Computed values

According to PBEsol on HSE06 geometries, a Zn atom occupying a Ga lattice site complexed with H at an interstitial site in β-gallium oxide (charge +1, spin 1/2, on the Ga site with 4 O at a mean 1.84 Å, about C1 symmetry, nucleus: Zn with 4 O at 1.84 to 2.04 Å, part of the defect, 2.01 Å from the atom with the most spin) has a quadrupole coupling constant of ⁶⁷Zn of -32.3 MHz and a spin density integrated over the atom's Voronoi cell of 0.015 electrons.

At the DFT-HSE06 level, Al on Hf's site next to Nb on Hf's site in monoclinic HfO2 (space group P21/c) (in its lowest form at each charge) (remark: the pair may not be bound; its two charges lie on unlike sites or axes; not checked against measurements) shows a (-2/-1) level relative to the valence band maximum of 4.70 eV, a pressure coefficient of the (-1/-2) transition level relative to the valence band maximum of 24 meV/GPa and a pressure derivative of the (-1/-2) level depth below the conduction-band minimum of -24 meV/GPa.

According to r2SCAN on r2SCAN+rVV10 geometries, a C atom (bonded to O and Co; one of 5 alike) of intact adsorbed dicobalt hexacarbonyl tert-butylacetylene on clean monoclinic ZrO2(-111) slab (at a coverage of 0.75/nm²) (remark: at best metastable, as a reacted form is lower; less sure, as electrons probably drifted into a level that the hole pulls down) has a C Bader charge (core-hole state, incl. hole charge) of 0.45 e and a core-hole-induced increase in the adsorbate's Bader electron count (overestimates CT) of 0.15.

According to DFT-PBEsol, polar orthorhombic (Pca21) Hf0.5Zr0.5O2 with Al on 6.25% of the cation sites and F on 3.12% of the anion sites (stress-free, single Hf15Zr15Al2O62F2 special quasirandom structure, collective polarization reversal through the Pbcm intermediate with oxygen crossing the cation planes) (remark: not checked against measurements) has a polarisation switching barrier of 139.3 meV per formula unit, a relative energy of the reversed state (initial state = 0, dopants not redistributed) of 2.2 meV per formula unit and a spontaneous polarization Ps (half the switched charge along c) of 71.2 μC cm⁻².

According to rev-vdW-DF2 on r2SCAN+rVV10 geometries, one Mg atom on free-standing monolayer 1T-PtSe2 with one Pt vacancy (remark: not checked against measurements; may not be converged; a trap on the path costs more to leave; from below, a trap on the path costs more to leave; leaving the opening costs more; this method shows no barrier at that structure) has an energy barrier for penetration through the sheet from above, measured from the landing site of -0.13 eV.

At the ωB97M-V/SMD//B3LYP-D4 level, the second transition state in the aqueous cleavage of the Si-C bond of SiF3-C6H5 (a cluster model of a low-k film, as made or after a plasma) by HF2⁻ (3 further explicit waters, etchant at 1 mol/L, associative path; at this point: Si-F forms and H transfer) shows a WBI(Si–C_leaving) of 0.70, a q_IAO(central Si) of 1.92 e, an intrinsic atomic orbital (IAO) charge of the departing carbon of -0.41 e and a Si-F WBO (bond being formed) of 0.14.

At the ωB97M-V//ωB97X-D3(BJ) level, the gas-phase abstraction Rh(acac)(cod) + CH3 → Rh(cyclo[CH2CH2CHCHCH2CHCHCH])(acac) + CH4 (acac: acetylacetonate, cod: 1,5-cyclooctadiene) (remark: this method missed its lab check on activation energies) shows an activation enthalpy at 298 K relative to the separated reactants on the doublet surface of 34.5 kJ/mol.

At the r2SCAN+rVV10 level, RuCp2 adsorbed on α-cristobalite SiO2(101) with 4.9 NH2 per nm² (coverage 0.61 per nm², intact) (remark: the surface is metastable, as it has a lower form) shows an adsorbate net charge from Bader analysis of 0.02 e and an adsorption-induced vacuum level shift of 0.06 eV.

At the LAK on r2SCAN geometries level, an In atom (bonded to 6 O; 3.73 Å from the defect) at an O vacancy with one H 2.7 Å away (charge -1; as H on metal; the missing O was bonded to 1 In and 2 Zn; the metals nearest to the vacant site are Zn at 1.2 Å, Zn at 1.8 Å, In at 2.3 Å, Ga at 2.9 Å and Ga at 2.9 Å) in InGaZnO4 (amorphous) (remark: such values missed their lab check, which had only other elements; a learned potential made the glass; metals trap two of the electrons, and in HSE06 such forms are almost never as stable as charge +1; the sign means little, as η is near 1) shows a C_Q(¹¹⁵In) of -295 MHz.

At the DFT-PBEsol level, Pca2₁ HfO2 with Sc on 6.25% and W on 3.12% of the cation sites (fully relaxed, one Hf29Sc2WO64 SQS, lowest unconstrained polarization switching pathway found for 32 f.u.) (remark: not checked against measurements) shows a polarisation switching barrier of 57.1 meV per formula unit.

According to r2SCAN+rVV10, a wurtzite-phase Al0.67Sc0.33N (0001) layer between two grounded Ti-terminated TiN (111) contacts (8 cation planes thick, ordered alloy with zigzag chains of the rarer cation, rock-salt TiN strained to fit the film, abrupt single-domain model, polarized from bottom to top, with one N vacancy in the outermost layer at the top interface, one per 55 Å², neutral cell, planes counted from the interface that the polarization points away from) (remark: not checked against measurements; the electrode is strained by up to 5.6%) has an out-of-plane polar cation–anion displacement in cation layer 1 of 0.62 Å, an out-of-plane polar cation–anion displacement in cation layer 2 of 0.51 Å, an out-of-plane polar cation–anion displacement in cation layer 3 of 0.52 Å, an out-of-plane polar cation–anion displacement in cation layer 4 of 0.52 Å, an out-of-plane polar cation–anion displacement in cation layer 5 of 0.53 Å and an out-of-plane polar cation–anion displacement in cation layer 6 of 0.52 Å.

At the optB88-vdW//rev-vdW-DF2 level, Si2H6 adsorbed on Si-terminated MnP-type RhSi(011) (axes b < a < c) precovered with 4.4 CH2CHCH2 per nm² (simulation cell of 1.58 nm² in the surface plane) (remark: the same calculation in rev-vdW-DF2 missed its lab check on clean surfaces; an adsorbed state may be short-lived) shows an adsorption energy (negative values indicate binding) of -0.48 eV.

According to harmonic transition-state theory on optB88-vdW//rev-vdW-DF2, the reaction Al(CH3CH(CH2)CH3)3* → Al(CH3CH(CH2)CH3)2* + CH3CH(CH2)CH3* on Al-terminated RuAl(100) precovered with 1.9 Me-amd per nm² (1.61 nm² cell, Me-amd: N,N'-dimethylacetamidinate) (remark: the same calculation in rev-vdW-DF2 missed its lab check on clean surfaces' barriers; the barrier may be far too high, as the path may not begin at the reactant's lowest pose; the saddle has no imaginary mode on a rigid slab; any barrier to entering the layer is left out; may be too fast, as any rise to the separated fragments isn't counted) has a log10 of the unblocked reaction probability per gas-surface encounter at 300 °C (no blocking by the layer) of 0.0.

At the RPBE level, F segregated at the Σ5 (310)[001] symmetric tilt grain boundary in fcc Au (solute concentration at the boundary of 1 atom/0.54 nm²) (remark: only its sign in r2SCAN was checked against measurements) shows a Δ(2γ_int) per solute atom in the Rice-Wang model, solute in the as-cleaved position (negative = embrittling) of -0.49 eV.

At the rev-vdW-DF2 level, an ordered monolayer of the amine C10H6F17N (R-NH2 → RNH2*, R = 1H,1H,2H,2H-perfluorodecyl) on bare GaN(10-10) surface (molecular coverage 2.43 nm⁻², 2 per periodic cell) (remark: protons moved, so the layer isn't quite the equation's product) shows a no. of gauche bonds in tails of 0 per cell, a ⟨N_bonds⟩ (molecule–surface) of 1 per molecule and an avg. bond length, adsorbate N to substrate Ga of 1.88 Å.

At the rev-vdW-DF2//r2SCAN+rVV10 level, the etch reaction LaCl3(s) + 2 Htfac(g) → LaCl(tfac)2(g) + 2 HCl(g) (tfac = trifluoroacetylacetonate) of bulk LaCl3 (space group P63/m) (remark: only r2SCAN+rVV10 has a lab check's verdict) shows an overall ΔE per removed atom of 2.34 eV.

According to rev-vdW-DF2 on r2SCAN+rVV10 geometries, the reaction Si-N + H2S → Si-SH + H-N of one molecule with one Si-N bond in amorphous SiOCN with 11% H (modelled as Si40O40N18C10H14) (lowest found in a search over such bonds) (remark: barely checked against measurements; the glass is a bond-switching model; probably about 0.2 eV too low, to judge by coupled cluster on molecules; the attacked bond doesn't fully break) has a transition-state energy relative to the gas-phase molecule and pristine glass of 0.13 eV.

According to DFT-PBEsol, the 8-formula-unit perovskite SrZrO3 cell containing 1 Al and 1 Ta in place of Zr atoms (stress-free P-1 structure, most stable ordering found, pseudocubic frame with a ≤ b ≤ c) (remark: the same calculation in PBEsol on the r2SCAN+rVV10 structure missed its lab check) has a high-frequency dielectric constant along a of 4.63, an ε∞ along b of 4.63 and an ε∞ along c of 4.65.

According to DFT-PBEsol, Mo diffusion in bulk hcp Ru (remark: the same calculation in r2SCAN missed its lab check) has an activation enthalpy of diffusion, including any defect formation enthalpy of 5.55 eV.

At the ωB97M-V/SMD//B3LYP-D4 level, the aqueous oxidation of the Si-Si bond of Si(NH2)3-SiH3 (a cluster model of silicon-rich nitride) by H2O2 (stepwise oxidative pathway, 1 M etchant, 3 added explicit waters) (remark: this method missed its lab check; the change with temperature is unreliable) shows a free energy of activation ΔG_act (80 °C, max. rise from reactants or any prior minimum) of 58.8 kJ/mol and a per-bond log10 TST rate (rate in s⁻¹) for 1 M etchant at T = 80 °C of 4.2.

According to r2SCAN+rVV10, an O atom (bonded to C, and to Si of the surface; accepting an H bond from O) of intact adsorbed MeCHO on amorphous Si2N2O slab with 1.7 NH2/nm², 3.4 OH/nm² and 3.4 NH/nm² on its surface (at a coverage of 0.85/nm²) (remark: one small patch, and a learned potential made the glass; the surface is metastable, as it has a lower form; at best metastable, as a reacted form is lower) has a d_O-C of 1.42 Å, an O–Si bond length to the surface of 1.70 Å, an accepted H-bond length (H···acceptor, O donor) of 1.96 Å and a height above the topmost non-hydrogen atom of the adsorbate-free surface of -0.4 Å.

According to DFT-r2SCAN, a Ga vacancy near the interface of SiO2 on GaN(1-100) (0.6 Å into the GaN from interface 2, at a site bonded to 3 N + 1 O) (remark: one site in one model; shallow levels aren't counted; includes a wider rearrangement of the stack; the carrier is trapped on other atoms nearby) has a stable charge state at the VBM of GaN of 3 e and a charge state with the lowest formation energy for EF at the CBM of GaN of 0.00 e.

At the DFT-HSE06 level, Zn on Si's site next to interstitial Cr in diamond cubic Si (space group Fd-3m) (charge +1, spin 3/2, about C3v symmetry, nucleus: Si with 4 Si at 2.36 to 2.40 Å and 1 Cr at 2.87 Å, 2.87 Å from the atom with the most spin, mean of 3 alike) (remark: may be spin-contaminated; the isotropic part lacks core polarization) shows a ²⁹Si HFC Axx (principal value of smallest magnitude) of -0.45 MHz, a ²⁹Si hyperfine parameter A2 (principal values ordered by magnitude) of 0.74 MHz and a largest-magnitude principal value of the ²⁹Si hyperfine tensor of -3.85 MHz.

According to PW6B95-D3(BJ)//ωB97X-D3(BJ), the gas-phase oxidative addition of CH4 to MoBr4 to form MoH(CH3)Br4 (remark: the same calculation in ωB97M-V missed its lab check on transition metals' reaction enthalpies) has a ΔH of reaction at 298 K of 207.6 kJ/mol.

According to DFT-r2SCAN, an O atom (bonded to 2 In, 1 Ga and 1 Zn at 1.87 to 2.23 Å) in amorphous In-Ga-Zn-O (In:Ga:Zn = 3:2:1) (defect-free quenched configuration #5) (remark: such values missed their lab check; a learned potential made the glass) has a C_Q (e²qQ/h) of ¹⁷O of -2.88 MHz and an asymmetry parameter η of the electric field gradient tensor of 0.53.

According to DFT-r2SCAN, a Zn atom (bonded to 4 O; 3.00 Å from the defect) at an O vacancy with one H 2.2 Å away (charge -1; as H on metal; the missing O was bonded to 1 In and 2 Ga; the metals nearest to the vacant site are Ga at 1.0 Å, Ga at 1.8 Å, In at 2.7 Å, In at 3.0 Å and Zn at 3.4 Å) in amorphous In-Ga-Zn-O (In:Ga:Zn = 2:1:1) (remark: not checked against measurements; a learned potential made the glass; metals trap two of the electrons, and in HSE06 such forms are almost never as stable as charge +1; without the cell's charged background, about 0.2 eV higher per unit of positive charge; with the core hole its sign may differ) has an initial-state ΔBE(Zn 1s) vs. the Zn mean in the defect-free film of -0.17 eV and an initial-state chemical shift of the Zn 1s XPS binding energy from the same atom's defect-free value of 0.12 eV.

According to HSE06 on r2SCAN geometries, an In atom (bonded to 6 O at 2.08 to 2.41 Å) in amorphous In-Ga-Zn-O (In:Ga:Zn = 2:1:3) (defect-free quenched configuration #3) (remark: such values missed their lab check, which had only other elements; a learned potential made the glass) has a C_Q(¹¹⁵In) of 207 MHz.

At the HSE06 on r2SCAN geometries level, 4H-SiC (P63mc) with Tl on 6.25% of the C sites (3.0×10²¹ cm⁻³) (periodic array of neutral dopants, site beside 4 Si (hexagonal), at the undoped r2SCAN lattice, site symmetry 3m, no spin-orbit coupling) (remark: not checked against measurements; the structure may be peculiar to so small a cell; another form is close in energy, and other methods may prefer it; the conduction band edge is ill-defined) shows a change in energy on doping of the fourth-lowest level of the split conduction band edge of 0.416 eV and a spectral-weight fraction of the fourth-lowest CBM-derived level of 25 %.

At the PBE0-D3(BJ)//ωB97X-D3(BJ) level, the gas-phase oxygen transfer Ir(hfac)(CO)2 + N2O → IrO(hfac)(CO)2 + N2 (hfac: hexafluoroacetylacetonate) (remark: the same calculation in ωB97M-V missed its lab check on activation energies; a far lower saddle may exist) shows an enthalpy of the singlet transition state for step 1 of 2 relative to the separated reactants at 298 K of 194.4 kJ/mol.

According to rev-vdW-DF2, the reaction 1/3 [CuI]3(g) + SiH(CH3)3(g) → Cu(s) + SiI(CH3)3(g) + 1/2 H2(g) (remark: this method missed its lab check, putting depositions too far uphill) has a ΔE_elec of reaction of -0.79 eV, a reaction free energy ΔG(T = 200 °C, pi = 1 bar for each gas) of -0.77 eV, a reaction free energy ΔG(T = 300 °C, pi = 1 bar for each gas) of -0.77 eV and a reaction free energy ΔG(T = 400 °C, pi = 1 bar for each gas) of -0.76 eV.

At the binary-encounter-Bethe (BEB) theory on Hartree-Fock orbitals with an ωB97M-V threshold level, gaseous Co(MeCp)(chd) (name: (1,3-cyclohexadiene)(methylcyclopentadienyl)cobalt) (remark: not checked against measurements; its ionization threshold is unsure) shows a peak electron-impact TICS of 29.7 Å² and an electron impact energy at maximum σ_ion of 82 eV.

According to ωB97X-D3(BJ), gaseous MnCp(CO)(NCMe)⁺ (sextet, cation of: (acetonitrile)(carbonyl)(cyclopentadienyl)manganese) (remark: a ground state's spin is unsure) has a minimum Mn–C distance between central atom and ligand of 2.306 Å, a longest Mn–C distance from the central atom to a ligand of 2.434 Å, an interatomic distance d(Mn-N) of 2.099 Å, a C–Mn–Cp bond angle of 117 deg, a C–Mn–N interatomic angle of 95 deg and a Cnt–Mn–N angle (Cnt = cyclopentadienyl centroid) of 149 deg.